Calculated properties

the gas-phase protolysis SiCl4 + PH3 → PH2SiCl3 + HCl / transition-state theory with Eckart tunneling on CCSD(T)//ωB97X-D3(BJ) (remark: the same calculation in ωB97M-V missed its lab check on rates) / log10 of the rate constant in cm³ molecule⁻¹ s⁻¹ (100 °C, high-pressure limit): -38.8 / log10 of the rate constant in cm³ molecule⁻¹ s⁻¹ (200 °C, high-pressure limit): -33.3 / log10 of the rate constant in cm³ molecule⁻¹ s⁻¹ (300 °C, high-pressure limit): -29.6 / log10 of the rate constant in cm³ molecule⁻¹ s⁻¹ (400 °C, high-pressure limit): -27.1
Ti diffusion along the Σ5 (001) twist grain boundary in fcc Rh / GGA-PBEsol (remark: the same calculation in r2SCAN missed its lab check; may depend on the cell's width) / segregation energy from its most stable site in bulk Rh (negative if bound): -0.16 eV
InGaZnO4 [P2/m], Li on Zn's site next to Zn on Ga's site, Ga and Zn ordered in rows, charge +1, spin 3/2, about C1 symmetry, nucleus: Zn with 5 O at 1.94 to 2.20 Å, part of the defect, 5.18 Å from the atom with the most spin / PBEsol on HSE06 geometries / net spin on the atom (in its Voronoi cell): 0.042 electrons
initially bare Au(100), after adsorbing 17.8 F per nm², 1.34 nm² cell / r2SCAN+rVV10 (remark: a rebuilt layer, which a real surface needn't reach) / number of broken back bonds in the cell: 36
clean m-HfO₂(001), surface Hf atom (bonded to 5 O, and to C of the adsorbate; 0.8 Å below the adsorbate-free surface's top heavy atom) beside intact adsorbed AlMe3, adsorbed at an areal density of 0.95/nm² / HSE06 ΔSCF on r2SCAN+rVV10 geometries (remark: its lab check passed, but had no case like this; the surface is metastable, as it has a lower form; at best metastable, as a reacted form is lower; less sure for a transition metal in a compound) / core-level Hf 4f7/2 binding-energy shift (relative to the substrate's own line): 0.12 eV
amorphous hydrogenated silicon with 10 at.% hydrogen content (simulated as H₁₂Si₁₀₈), reaction Si-H + H2S → Si-SH + H2 of one molecule with one Si-H bond, arithmetic mean across 3 typical bonds / PBE0-D3(BJ) on r2SCAN+rVV10 geometries (remark: barely checked against measurements; a learned potential made the glass; some cells of the glass have a lower form; probably about 0.2 eV too low, to judge by coupled cluster on molecules) / transition-state energy (relative to the free gas and the empty glass): 1.63 eV
a single Mn adatom on Ir(111) under 3% of biaxial compression / r2SCAN+rVV10 (remark: this method missed its lab check on metal adatoms) / adsorption energy from the free atom (negative if bound): -3.806 eV
α-aluminum(III) oxide [R3̄c, No. 167], hydrogen-carbon pair (Hᵢ–C_O), total spin moment of 0 μB in the +3 charge state and 1 μB in the +2 charge state, with a metastable structure in the +2 charge state / HSE06 (remark: it has rearranged away from the named sites; one charge is never the lowest (negative U); the carrier changes its orbital on the way; one vibration describes it poorly; such barriers missed their lab check, and real ones can be far lower) / Marcus capture barrier (electron capture at charge +3): 0.21 eV / classical capture barrier from the configuration-coordinate curves (hole capture at charge +2): 0.02 eV / Marcus capture barrier (hole capture at charge +2): 0.04 eV
amorphous In-Ga oxide (In:Ga = 2:1), O atom (bonded to 2 In and 1 Ga; 3.05 Å from the defect) at interstitial H (charge -1; as H on metal; nearest metals In at 1.9 Å, In at 1.9 Å, Ga at 2.3 Å, In at 3.2 Å and Ga at 3.3 Å) / r²SCAN (remark: such values missed their lab check; a learned potential made the glass; usually not the lowest form at this charge) / quadrupole coupling C_Q of ¹⁷O: 4.10 MHz / field-gradient asymmetry η: 0.47
gaseous MgH(OMe), name: hydrido(methoxo)magnesium / binary-encounter-Bethe (BEB) theory on G0W0 levels//ωB97X-D3(BJ) (remark: this method missed its lab check) / peak total electron-impact ionization cross section: 8.44 Å²
rutile germanium(IV) oxide [P4₂/mnm, No. 136], silicon-gallium pair (SiGe–GaGe), charge +1, spin 1, about Cs symmetry, nucleus: O with 1 Si at 1.85 Å, 1 Ge at 2.07 Å and 1 Ga at 2.10 Å, 3.09 Å from the atom with the most spin / r2SCAN on HSE06 geometries / quadrupole coupling eQVzz/h of ¹⁷O: -7.12 MHz / net spin on the atom (in its Voronoi cell): 0.620 electrons
aqueous-phase scission of the silicon–germanium bond in SiH₂(GeH₃)-GeH₃ (a molecular model for SiGe) by the HF₂⁻ ion, 4 extra explicit H2O, [etchant] = 1 M, associative pathway / r2SCAN-D4/SMD//B3LYP-D4 (remark: this method missed its lab check) / Gibbs energy of the product complex relative to the separated reactants (25 °C): -37.0 kJ/mol
beta-trisilicon tetranitride [P6₃/m, No. 176], hafnium-carbon pair (HfSi–CSi), total spin moment of 1 μB in the +1 charge state and 0 μB in the 0 charge state, with a metastable structure in the 0 charge state / HISS (remark: such values missed their lab check) / vertical emission energy if radiative (electron capture at charge +1): 3.96 eV / vertical photoionization energy (electron release from charge 0): 6.09 eV / vertical emission energy if radiative (hole capture at charge 0): 0.53 eV / vertical photoionization energy (hole release from charge +1): 2.66 eV
second transition state in the aqueous cleavage of the Ga-O bond of Ga(OH)2(H2O)-OSn(OH)3 (a cluster model of an oxide of In, Ga, Zn or Sn, such as IGZO or ITO) by HF, 3 further explicit waters, etchant at 1 mol/L, a path on which the metal first binds the new group; at this point: Ga-O breaks / ωB97M-V/SMD//B3LYP-D4 / Ga-O Wiberg bond order (bond to the leaving group): 0.08
amorphous indium-gallium oxide (3:1 In:Ga), O atom (bonded to 3 In and 1 Ga; 1.95 Å from the defect) at an O vacancy (charge +2; the missing O was bonded to 3 In and 1 Ga; nearest metals In at 1.9 Å, In at 2.2 Å, Ga at 2.4 Å, In at 2.6 Å and In at 3.3 Å) / HSE06 on r2SCAN geometries (remark: such values missed their lab check; a learned potential made the glass) / quadrupole coupling C_Q of ¹⁷O: 3.00 MHz
wurtzite GaN [P63mc], Li on Ga's site next to interstitial Be, charge +1, spin 1/2, about Cs symmetry, nucleus: N with 4 Ga at 1.94 to 1.95 Å, 2.97 Å from the atom with the most spin, mean of 2 alike / HSE06 / isotropic ¹⁴N hyperfine coupling a: 3.38 MHz / axial ¹⁴N hyperfine coupling b (A∥ = a + 2b): 2.77 MHz / quadrupole coupling eQVzz/h of ¹⁴N: 0.25 MHz / field-gradient asymmetry η: 0.40 / net spin on the atom (in its Voronoi cell): 0.049 electrons / net s spin on the atom (in its PAW sphere): 0.002 electrons
O vacancy next to 2 N incorporated in place of 2 O near the interface of an amorphous SiO₂ film on amorphous InGaZnO₄ in model 2, z = 2.3 Å into amorphous InGaZnO₄, with z = 0 at interface 1 / HSE06 (remark: one site in one model; one charge is only metastable; the glass itself may hold the carrier; involves a charge at which two N have bonded as N2 or its anion; the defect moves or rebonds away from this site; a nearby site is lower; a lower state of another sort isn't counted; includes a wider rearrangement of the stack; an unsure charge correction; its depth differs with its charge; this method missed its lab check) / transition level above valence band of amorphous InGaZnO4 (+5/+4): 3.55 eV
aqueous oxidation of the Si-Si bond of SiH(OH)-SiH2 in the ring SiH(OH)(SiH2)5 (a cluster model of amorphous silicon) by HO2⁻, stepwise oxidative pathway, 1 M etchant, 3 added explicit waters / ωB97M-V/C-PCM//B3LYP-D4 (remark: this method missed its lab check) / Gibbs energy of the reactant complex relative to the separated reactants (25 °C): -16.1 kJ/mol / Gibbs energy of the first transition state relative to the separated reactants (Si-O forms, 25 °C): 16.6 kJ/mol / Gibbs energy of the intermediate relative to the separated reactants (adduct, 25 °C): -11.7 kJ/mol / Gibbs energy of the second transition state relative to the separated reactants (Si-O forms, Si-Si breaks, O-O breaks and H transfer, 25 °C): 7.6 kJ/mol / Gibbs energy of the product complex relative to the separated reactants (25 °C): -533.3 kJ/mol
amorphous phase of In-Ga-Zn-O with 2:1:3 cation stoichiometry, In atom (neighbours O at 2.04, 2.15, 2.22 and 2.24 Å; H at 1.78 Å; nearest metal Ga at 3.07 Å; 1.78 Å from the defect) at an O vacancy holding one H (charge -1; as H on metal; the missing O was bonded to 2 In and 1 Ga; nearest metals In at 1.9 Å, Ga at 1.9 Å, In at 2.4 Å, Zn at 2.6 Å and Zn at 3.3 Å) / HSE06 on r2SCAN geometries (remark: such values missed their lab check, which had only other elements; a learned potential made the glass; it may ionize in a larger cell; metals trap two of the electrons, and in HSE06 such forms are almost never as stable as charge +1; the sign means little, as η is near 1) / quadrupole coupling C_Q of ¹¹⁵In: -280 MHz / field-gradient asymmetry η: 0.97
the third transition state in the aqueous cleavage of the Ti-O bond of Ti(OH)3-OSi(OH)3 (a cluster model of a silicate of Ti) by HCl, 3 further explicit waters, etchant at 1 mol/L, its parts already together, a path on which the metal first binds the new group; at this point: Ti-O breaks / ωB97M-V/SMD//B3LYP-D4 (remark: the vibrations don't confirm a saddle) / Ti-O Wiberg bond order (bond to the leaving group): 0.09
SiOC(CH₃)(CHC(CH₃)(O))* on mixed Co/Si-terminated CoSi₂(110) / r2SCAN+rVV10//rev-vdW-DF2 (remark: the same calculation in rev-vdW-DF2 missed its lab check) / formation energy (against CH4(g), H2O(g), SiH4(g) and H2(g)): 3.95 eV
AuAl2 [Fm-3m], Sc on Al's site / r²SCAN (remark: not checked against measurements) / solution energy (against bulk Sc and bulk Al): -0.17 eV
Ca-alloyed SrTiO₃ perovskite with 4 Ca on the Sr sublattice per 8 formula units, 1 SQS cell, sp. gr. P1, (111) epi film fully strained on SrRuO₃ / GGA-PBEsol (remark: not checked against measurements) / mean in-plane stress (positive if tensile): 3.2 GPa / imposed biaxial strain (positive if tensile): 0.96 %
amorphous-phase In₂O₃, O atom (neighbours In at 2.05 Å (which has 5 O), In at 2.07 Å (5 O), In at 2.09 Å (6 O)), undefected host, quenched structure no. 6, broadening width 1 eV, energies corrected to reproduce the experimental peak in ZnO / r2SCAN with a full core hole (remark: such values missed their lab check; a learned potential made the glass) / onset of the O K-edge absorption (where the cross-section reaches 0.25 Mb): 531.43 eV / centroid of the O K-edge absorption (over 528 to 548 eV): 538.54 eV / peak energy of the O K-edge absorption (1st of 3 peaks): 533.4 eV / peak energy of the O K-edge absorption (2nd of 3 peaks): 539.8 eV / peak energy of the O K-edge absorption (3rd of 3 peaks): 546.1 eV
amorphous phase of In-Ga-Zn-O with 3:2:1 cation stoichiometry, O atom (neighbours In at 2.07 Å (which has 5 O), In at 2.10 Å (4 O), In at 2.13 Å (5 O)), undefected host, quenched structure no. 2, broadening width 1 eV, energies corrected to reproduce the experimental peak in ZnO / r2SCAN with half a core hole (remark: not checked against measurements; a learned potential made the glass) / peak cross-section of the O K-edge absorption (1st of 2 peaks): 1.29 Mb / peak cross-section of the O K-edge absorption (2nd of 2 peaks): 0.93 Mb
isolated slab with 2 metal-atom layers built from bulk ferroelectric Pca21 Hf₀.₅Zr₀.₅O₂ in the (010) orientation, clean slab, c as the polar axis, Hf layers alternating with Zr layers / HSE06 on r2SCAN+rVV10 geometries (remark: not checked against measurements; it may have no barrier to the lower form; only metastable; the k-mesh can miss a band edge) / electron affinity (mean of both faces): 2.91 eV
P-4m2 phase of Si₃Ge with thallium substituted for 6.25% of its germanium atoms (7.5×10²⁰ dopants per cm³), neutral dopants arranged periodically in an ordered alloy, fixed undoped r2SCAN cell, without spin-orbit interaction / LAK on r2SCAN geometries (remark: not checked against measurements) / Fermi level below the valence band edge: 0.239 eV / Fermi level below the conduction band edge: 0.988 eV
vitreous Si₄O₅N₂, reaction Si-O + HCl → Si-Cl + H-O of one molecule with one Si-O bond, product of the attack on Si with 3 O and 1 N neighbours, at one 1.63 Å bond chosen for a low-lying transition state, the departing O joined to 2 Si at 131° to the bond / r2SCAN+rVV10 (remark: a learned potential made the glass; the attacked bond doesn't fully break) / Bader charge of the attacked Si: 3.17 e / Bader charge of the leaving O: -1.53 e / Bader charge of the molecule's Cl: -0.76 e / Bader charge of the transferred H: 0.68 e
bimolecular oxidative-addition reaction between PtCl₂(CO)₂(g) and HBr(g) producing PtHBrCl₂(CO)₂(g) / PW6B95-D3(BJ)//ωB97X-D3(BJ) (remark: the same calculation in ωB97M-V missed its lab check on transition metals' reaction enthalpies) / reaction enthalpy at 298 K: 95.4 kJ/mol
HfO₂ (polar orthorhombic, No. 29) doped with Y and W on 6.25% and 3.12% of the cation sites respectively, 0 GPa, one Hf₂₉Y₂WO₆₄ quasirandom supercell, spatially uniform +P to −P switching, tetragonal pathway / GGA-PBEsol (remark: not checked against measurements) / switching barrier: 60.1 meV per formula unit / energy of the reversed state relative to the start, with the dopants left in place: -5.8 meV per formula unit / spontaneous polarization (half the charge switched along c): 53.3 μC/cm²
cobalt metal [P6₃/mmc, No. 194], self-supporting film (orientation (0001), thickness 0.79 nm), 4-atomic-layer slab, ordered N adsorption on the top side at a coverage of 9.6 × 10¹⁴ atoms/cm² / RPBE on rescaled PBEsol geometries (remark: this method missed its lab check on elements' work functions) / work function (mean of the top and bottom faces): 5.38 eV
diffusion of the pair of substitutional B and a vacancy on Si sites along the (211) twin boundary in C11b WSi2 / GGA-PBEsol (remark: not checked against measurements) / segregation energy from the same defect in bulk WSi2 (negative if bound): -1.82 eV